DFT results

ordered Al0.5In0.5NbO4 in P2, No. 3 was studied in SevenNet-l3i5+D3(BJ) (machine-learned potential), where its atomic volume equals 11.3 Å3/atom.